Computed values

InY₃Sb₄O₁₆ [No. 3], temperature: 300, carriers: electrons, doping: 19 by DFT-r2SCAN -> AMSET electron mobility along the second-best axis at 300 K 80 cm²/Vs, relative contribution of polar optical phonons to electron scattering in the pure crystal at 300 K 97 %, Fröhlich scattering rate for electrons in the pristine material at 300 K 54.9 per ps, AMSET carrier mobility at an n-type doping level of 10¹⁹ cm⁻³ and T = 300 K 86 cm²/Vs, n-type electrical conductivity from AMSET at a carrier density of 10¹⁹ cm⁻³ and T = 300 K 137 S/cm, CBM deformation potential E_def 5.3 eV